DFT results

According to PBEsol on r2SCAN+rVV10 geometries, a free-standing (-111) slab of monoclinic (P21/c) ZrO2 with 6 cation layers (bare, doped with 1 Ti for Zr per 44 Å² cell, dopants in the middle layers) (remark: not checked against measurements) has a dopant formation energy with rutile TiO2 as source and monoclinic ZrO2 as sink of 0.349 eV per Ti and an absolute change on doping in the vacuum-level difference between the two faces of 0.08 eV.

At the r2SCAN on r2SCAN+rVV10 geometries level, a free-standing (100) slab of polar orthorhombic (Pca21) HfO2 with 6 cation layers (polar axis c, 1×2 cell, bare, doped with 1 Ti for Hf per 51 Å² cell, dopants in the middle layers) (remark: not checked against measurements; the doped film is only metastable) shows a dopant formation energy with rutile TiO2 as source and monoclinic HfO2 as sink of 0.071 eV per Ti and an absolute change on doping in the vacuum-level difference between the two faces of 0.10 eV.

According to PBEsol on r2SCAN+rVV10 geometries, a free-standing (-111) slab of monoclinic (P21/c) Hf0.5Zr0.5O2 with 6 cation layers (Hf and Zr in alternate planes, bare, doped with 1 Ti for Hf per 44 Å² cell, dopants in the middle layers) (remark: not checked against measurements) has a dopant formation energy with rutile TiO2 as source and monoclinic HfO2 as sink of 0.301 eV per Ti and an absolute change on doping in the vacuum-level difference between the two faces of 0.10 eV.